Calculated properties

Formula	Symmetry	Case	observed	Method	Remark	Result
Y2RhZn	P21/m	(100) surface	-	r²SCAN	-	surface energy 1.0 J/m2
NbMnSi	P-62m, #189	-	-	r2SCAN, by a search for non-collinear orders	-	net moment with spins free to turn 0.00 μB per formula unit
NiAl8Si7O28	P1, #1	-	-	r²SCAN	the magnetic order is undecided	largest atomic moment 2.03 μB; magnetisation 0.10 T; lead of parallel spins over the best other order -1 meV per magnetic atom
UZr3N4	P2/c, #13	-	-	r²SCAN	-	volume 13 Å³/atom
HfMoSi	Pnma	(101) surface	-	r²SCAN	on (101)	barrier to splitting gaseous N2 in r2SCAN 0.00 eV
Th5GeS4	Immm	(103) surface	-	r²SCAN	-	surface energy 1.1 J/m2
thenardite-type cadmium orthosilicate	-	-	-	DD-RSH-CAM with spin-orbit coupling	-	calculated band gap 4.7 eV
RuSeS	P213	-	-	HSE06	-	calculated least direct gap 1.71 eV
MgSnP2	I-42d, #122	-	-	r²SCAN	-	bulk modulus 63 GPa
Hf4AuC2N	R-3m, #166	-	-	GGA-PBEsol	-	shear modulus 127 GPa; Young's modulus 318 GPa
TiTa3Nb3	P21/m, #11	-	-	r²SCAN	-	energy of formation 0.0 eV/atom
Ca3As4	Fdd2, #43	-	-	HSE06	-	calculated band gap 1.0 eV
ScPtCu2	P4/mmm, #123	(001) slab	-	r²SCAN	perhaps lowered by a distortion	surface energy 1.3 J/m2
ordered Mg0.75Zn0.25O	Pm-3m, #221	-	-	HSE06 with spin-orbit coupling where it matters, over all directions	-	mean electron mass 0.31 m_e
SrZnIn3	I4mm, #107	(112) slab	-	r²SCAN	on the Zn side of (112), C next to Sr and Zn, H to In, Sr and Zn	energy of CH4's fragments side by side in r2SCAN 0.61 eV
NbOs	Pm-3m, #221	-	-	r²SCAN	-	energy of formation -0.2 eV/atom
LiPdSn4	I4/mcm	-	-	r2SCAN+rVV10	-	density 7.53 g/cm³; cohesive energy 3.59 eV/atom; states at Fermi level 0.335 per eV per atom
BeP2 (beryllium diphosphide)	C2/c, #15	-	-	HSE06	-	volume 16 Å³/atom
Hf2Mn3Ir	R-3m, #166	-	-	r²SCAN	the magnetic order is undecided	largest atomic moment 3.09 μB; magnetisation 0.00 T; size of the spin polarisation at Fermi level 0.00 %; lead of parallel spins over the best other order -55 meV per magnetic atom
NbCuSi	P4/nmm, #129	(112) slab	-	r²SCAN	-	work function 4.5 eV
Zr6TlAl	P4/mmm	-	-	r²SCAN	-	shear modulus 54 GPa; Young's modulus 138 GPa
Ca7Ag(O2)8	P1, #1	-	-	r2SCAN0	-	energy of formation -1.8 eV/atom
RbNaTiO3	C2/c	-	-	r²SCAN	-	electronic permittivity by r2SCAN 3.17
MgCu2Ge2	I4/mmm	(114) surface	-	r²SCAN	-	work function 4.5 eV
Sc4NiIr3	I4/mmm	(116) surface	-	r²SCAN	-	surface energy 2.0 J/m2
BiScO4	P2/c, #13	-	-	r²SCAN	-	depth of the self-trapped hole's level 1.24 eV; hole self-trapping energy 0.434 eV
ZrF4 (zirconium(IV) fluoride)	I4/mmm, #139	-	ZrF4 (C2/c): formation enthalpy -445 kcal/mol (single crystal, 298 K)	r2SCAN+rVV10	-	energy of formation -3.9 eV/atom
Ti2AuBe2	P4/mbm, #127	(211) slab	-	r²SCAN	-	work function 4.2 eV
Zr2Zn2In	Cmmm, #65	-	-	r²SCAN	-	energy of formation -0.4 eV/atom
Li24AuNb7O32	R3m, #160	-	-	r²SCAN	-	bulk modulus 101 GPa
Zn3Se2S	Cmc21, #36	-	-	HSE06+D3	-	volume 21 Å³/atom
MnP-type molybdenum monoarsenide	-	-	-	r²SCAN	-	density 8.72 g/cm³; energy above competing phases 44 meV/atom; cohesive energy 4.52 eV/atom; states at Fermi level 0.51 per eV per atom